r²SCAN run on amorphous Ga-Zn oxide (Ga:Zn = 5:1), Ga atom (bonded to 5 O; 3.27 Å from the defect) (the lower in shift of 2 such) at an O vacancy (charge 0; the missing O was bonded to 3 Ga; nearest metals Ga at 1.5 Å, Ga at 1.5 Å, Ga at 2.4 Å, Ga at 2.9 Å and Ga at 3.3 Å) (remark: not checked against measurements; a learned potential made the glass; with the core hole its sign may differ) finished: initial-state Ga 1s core-level binding energy shift relative to the Ga average in the defect-free film = 0.04 eV, initial-state chemical shift of the Ga 1s XPS binding energy from the same atom's defect-free value = -0.05 eV